Compound; Space group; Functional; Static relative permittivity
Tl₂PdCl₄; P4/mmm, No. 123; DFT-r2SCAN; 11.4
NaLiZnCl₄; Pc, No. 7; r²SCAN+rVV10; 4.4